Simulation summary

K2Te3 (space group Pnma), +3.6% shear strain between [010] and [001] by PBE+D3(BJ) → conduction-band effective mass 0.20 m0
orthorhombic BaPbZr2O6 (space group Pmm2, no. 25), biaxially strained by +3% in the (001) plane by DFT-LDA (remark: doubtful) → conduction-band effective mass 0.71 m0
trigonal ordered MoSe0.25Te1.75 (space group P3m1, no. 156), uniaxial strain ε = +0.5% along [1-100] by rev-vdW-DF2 → conduction-band effective mass 0.82 m0
Pt2Ni6GeSi7 (space group Pm), -2% biaxial strain in the (001) plane by SevenNet-0 (machine-learned potential) → average volume per atom 13 Å^3/atom
trigonal VMoN2 (space group P-3m1, no. 164), biaxially strained by +1.5% in the (0001) plane by CHGNet 0.3.0 (machine-learned potential) → average volume per atom 10 Å^3/atom
Sm4Ni9Ge2Si3 (space group R-3m) by DFT (PBE) → E_form -0.6 eV per atom
tetragonal LaYAu2Bi4 (space group P4mm, no. 99), uniaxial strain ε = +2% along [100] by PET-OMat-S (machine-learned potential) → average volume per atom 28 Å^3/atom
orthorhombic ordered W0.5Mo0.5N (space group Pmm2, no. 25), uniaxial ε_[001] = -3.6%, ε_⊥ = 0 by DFT (PBEsol) → N(E) within ~0.2 eV of E_F 0.486 states/eV per atom, mean Fermi velocity ⟨v_F⟩ 5.810 10⁵ m/s, energy relative to the unstrained structure 28.61 meV/atom, uniaxial normal stress (compression negative) -26.01 GPa
HfZr2TiSe8 (space group P-42m) by DFT (PBE) → average volume per atom 24 Å^3/atom
SnGeC14 (space group P-4m2), +0.5% biaxial strain in the (001) plane by MACE-MPA-0 (machine-learned potential) → energy relative to the unstrained structure 0.500 meV/atom, average in-plane stress (tensile positive) 2.134 GPa
tetragonal W2AuAl5 (space group P4/mmm, no. 123), biaxially strained by +0.5% in the (001) plane by optB88-vdW (remark: doubtful) → N(E) within ~0.2 eV of E_F 0.191 states/eV per atom
tetradymite-type Bi2Se2Te by rev-vdW-DF2 → E_form -0.3 eV per atom [experiment: formation enthalpy -128 kJ/mol]